Computed values

Formula, Space group, Case, Functional, Remark, Result
Mg3Y3IrZn2, P31m, "neutral Zn vacancy, 27-atom cell, from the pure elements", hybrid DFT (HSE06), doubtful: it includes the strain energy of another functional's geometry, defect formation energy 0.86 eV
MnSnSe4, P2/m, -, rVV10, -, volume 24.6 A^3/atom
Ti5Mo5Ge3Si3, Cm, "substitutional manganese impurity at the titanium site (next to 2 Ge, 2 Mo, 3 Si and 4 Ti), 1 out of 10", N12, -, density of states N(E) averaged over approximately EF ± 0.4 eV 0.644 states/eV per atom; spin polarisation near the Fermi level 2.91 %; total spin moment ms of the cell 2.866 Bohr magnetons; highest spin magnetic moment among all atomic sites 2.695 Bohr magnetons
Ca2SF2, -, "(11-20) film, about 10 Å thick (on the ordered crystal's own axes), with Sr for the outermost Ca", hybrid DFT (HSE06), -, electron affinity χ 1.05 eV
TaRh3, -, "film with its surfaces parallel to the (111) planes, approx. thickness 11 Å, Co instead of the outermost Rh", DFT (r2SCAN), -, density of states N(E) averaged over approximately EF ± 0.2 eV 0.676 states/eV per atom; spin polarisation near the Fermi level -53.95 %; highest spin magnetic moment among all atomic sites 1.755 Bohr magnetons
BaSiSe3(001) slab, C2/m, 21.3 Å thin film, hybrid DFT (HSE06), -, calculated Eg (direct) 3.166 eV
CoPdP(100) slab, P4/nmm, 7.1 Å thin film, TM, doubtful, density of states N(E) averaged over approximately EF ± 0.2 eV 0.576 states/eV per atom
Zn2CdHgTeSe3, Cm, -, DFT (r2SCAN), -, volume 27.2 A^3/atom
NiCuS4, -, "P substituting for S (site 2 of 2) in a sheet, 1 in 24", DFT (r2SCAN), -, density of states N(E) averaged over approximately EF ± 0.4 eV 0.353 states/eV per atom
Zr2TiNb3N6, P3m1, -, optB88-vdW, -, density of states N(E) averaged over approximately EF ± 0.4 eV 0.359 states/eV per atom
In3Ga3N4As2, Cm, "neutral indium vacancy (next to 1 N), 36-atom cell, μi = μi(pure element)", DFT (PBEsol), -, defect formation energy -0.05 eV
Mg2LaAu4Zn, R-3m, "(10-10) surface, 3.9 Å film", DFT (PBEsol), -, electron work function 3.17 eV
LaPdGa, P-6m2, "neutral palladium interstitial, 36-atom cell, μi = μi(pure element)", r²SCAN+SOC, doubtful: it includes the strain energy of another functional's geometry, defect formation energy 0.20 eV
AuAsTe(010) slab, Cm, 8.0 Å thin film, HSE03+SOC, -, density of states N(E) averaged over approximately EF ± 0.2 eV 0.270 states/eV per atom
Ca2TeF2, I4/mmm, "substitutional lanthanum impurity at the calcium site, 1 out of 10", DFT (r2SCAN), -, substitution energy E_sub 0.88 eV
NiZn2Al6(10-10) slab, P-62m, 17.9 Å thin film, DFT (PBEsol), -, γ_surf 1.02 J/m^2